## NbS (niobium monosulfide) (P6̄m2)
LDA results
density of electronic states g(E) within roughly 0.2 eV on either side of the Fermi level: 0.590 states/eV per atom
average electron speed at the Fermi level: 5.867 10⁵ m/s

## C1 N1 Ti1 V1 (P4mm)
HSE06 results
density of electronic states g(E) within roughly 0.2 eV on either side of the Fermi level: 0.325 states/eV per atom

## Ag1 Nb4 Pd1 (Cmmm)
HISS+SOC results
density of electronic states g(E) within roughly 0.2 eV on either side of the Fermi level: 0.493 states/eV per atom

## As1 La2 Te1 (R3̄m)
LDA results
density of electronic states g(E) within roughly 0.2 eV on either side of the Fermi level: 0.431 states/eV per atom
average electron speed at the Fermi level: 5.550 10⁵ m/s

## N1 Sn1 Y1 Zn2 (P4/mmm), at the lattice parameters of Mg₂YSnN
r2SCAN results
density of electronic states g(E) within roughly 0.2 eV on either side of the Fermi level: 0.136 states/eV per atom
directionally averaged bare plasma frequency: 3.453 eV
basal-plane Drude plasma energy ħω_p: 3.873 eV
ħω_p,c: 2.400 eV
ρ × λ (directional average): 35.95 10⁻¹⁶ Ω m²
ρλ figure of merit for basal-plane transport: 28.60 10⁻¹⁶ Ω m²

## As2 In5 N2 P1 (R3m)
r2SCAN results
density of electronic states g(E) within roughly 0.2 eV on either side of the Fermi level: 0.103 states/eV per atom

## W (Pm-3n)
PBEsol results
remark: doubtful
density of electronic states g(E) within roughly 0.2 eV on either side of the Fermi level: 0.307 states/eV per atom

## Er1 Fe2 Si2 (I4/mmm)
MS-B86bl results
remark: doubtful
density of electronic states g(E) within roughly 0.2 eV on either side of the Fermi level: 1.454 states/eV per atom

## Au1 Hf2 Pt1 (Cmmm)
HSE06 results
density of electronic states g(E) within roughly 0.2 eV on either side of the Fermi level: 0.657 states/eV per atom
average electron speed at the Fermi level: 5.288 10⁵ m/s

## Hf4CN (I-4m2)
HISS results
density of electronic states g(E) within roughly 0.2 eV on either side of the Fermi level: 0.282 states/eV per atom

## C1 O1 Ti4 (P2/m), at the lattice parameters of Zr₄CO
r2SCAN results
density of electronic states g(E) within roughly 0.2 eV on either side of the Fermi level: 0.881 states/eV per atom

## Ca1 Ge2 Mg1 Rh2 (P3̄m1)
LDA results
density of electronic states g(E) within roughly 0.2 eV on either side of the Fermi level: 0.541 states/eV per atom

## Ca1 Ni2 P4 (I4/mmm)
r2SCAN results
density of electronic states g(E) within roughly 0.2 eV on either side of the Fermi level: 0.263 states/eV per atom

## Mg1 N1 Sc1 Zr2 (P4/mmm), under biaxial strain of +2.4% in the (001) plane
LDA results
density of electronic states g(E) within roughly 0.2 eV on either side of the Fermi level: 0.506 states/eV per atom
strain energy Es: 17.73 meV atom⁻¹
average in-plane stress (tensile positive): 6.558 GPa

## Ge1 Si2 Ti6 (P6̄2m)
WC results
density of electronic states g(E) within roughly 0.2 eV on either side of the Fermi level: 0.614 states/eV per atom

## F5 Hg1 Rb2 (P4/mmm), at the lattice parameters of Cs₂HgF₅
r2SCAN+SOC results
density of electronic states g(E) within roughly 0.2 eV on either side of the Fermi level: 0.764 states/eV per atom

## Mo1 N4 Ta2 W1 (Amm2)
HSE06 results
density of electronic states g(E) within roughly 0.2 eV on either side of the Fermi level: 0.323 states/eV per atom

## Rh3 Ti2 Y1 (P4/mmm), at the lattice parameters of YHf₂Rh₃
r2SCAN+SOC results
density of electronic states g(E) within roughly 0.2 eV on either side of the Fermi level: 0.815 states/eV per atom

## S1 Se3 Ta1 W1 (Pm), under biaxial strain of -0.75% in the (001) plane
LDA results
density of electronic states g(E) within roughly 0.2 eV on either side of the Fermi level: 0.524 states/eV per atom

## Cu1 Se2 Zr1 (P3̄m1)
PBEsol results
density of electronic states g(E) within roughly 0.2 eV on either side of the Fermi level: 0.428 states/eV per atom
average electron speed at the Fermi level: 5.202 10⁵ m/s
directionally averaged bare plasma frequency: 4.289 eV
basal-plane Drude plasma energy ħω_p: 5.056 eV
ħω_p,c: 2.016 eV
ρ × λ (directional average): 15.24 10⁻¹⁶ Ω m²

## Al5 Cu1 (C2/m)
r2SCAN results
density of electronic states g(E) within roughly 0.2 eV on either side of the Fermi level: 0.374 states/eV per atom
ρ × λ (directional average): 6.570 10⁻¹⁶ Ω m²

## C1 Nb1 Ru1 Zr1 (P6₃mc)
HSEsol+SOC results
density of electronic states g(E) within roughly 0.2 eV on either side of the Fermi level: 0.378 states/eV per atom

## Ti6InGe (P-6m2)
SCAN+rVV10 results
density of electronic states g(E) within roughly 0.2 eV on either side of the Fermi level: 0.758 states/eV per atom

## Sn3Si4C3 (R3m), +2% biaxial strain in the (0001) plane
PBEsol results
remark: doubtful
density of electronic states g(E) within roughly 0.2 eV on either side of the Fermi level: 0.200 states/eV per atom
strain energy Es: 5.997 meV atom⁻¹

## Mo1 Sn1 W6 (Pm3̄)
optB88-vdW results
density of electronic states g(E) within roughly 0.2 eV on either side of the Fermi level: 0.640 states/eV per atom

## C15 NbCr₂
SCAN results
density of electronic states g(E) within roughly 0.2 eV on either side of the Fermi level: 1.063 states/eV per atom

## Mg2 N2 Zr1 (P3̄m1)
HSE06 results
density of electronic states g(E) within roughly 0.2 eV on either side of the Fermi level: 0.172 states/eV per atom

## Cu1 Ga1 Rh1 Ti1 (I4̄m2), at the lattice parameters of TiIrRhGa
HSE06 results
density of electronic states g(E) within roughly 0.2 eV on either side of the Fermi level: 0.579 states/eV per atom
average electron speed at the Fermi level: 2.988 10⁵ m/s

## Al4 Ge2 La3 (P6̄2m)
SCAN+rVV10 results
density of electronic states g(E) within roughly 0.2 eV on either side of the Fermi level: 0.329 states/eV per atom

## TaRuAgNi (Pmmm)
HISS results
density of electronic states g(E) within roughly 0.2 eV on either side of the Fermi level: 0.162 states/eV per atom
average electron speed at the Fermi level: 4.360 10⁵ m/s

## C2 N3 Ta2 V3 (P6̄m2)
r2SCAN+D3(BJ) results
density of electronic states g(E) within roughly 0.2 eV on either side of the Fermi level: 0.486 states/eV per atom

## Au1 Cu1 Zr1 (P6̄m2)
r2SCAN results
density of electronic states g(E) within roughly 0.2 eV on either side of the Fermi level: 0.590 states/eV per atom
average electron speed at the Fermi level: 4.688 10⁵ m/s
directionally averaged bare plasma frequency: 4.865 eV
basal-plane Drude plasma energy ħω_p: 4.518 eV
ħω_p,c: 5.494 eV
ρ × λ (directional average): 11.49 10⁻¹⁶ Ω m²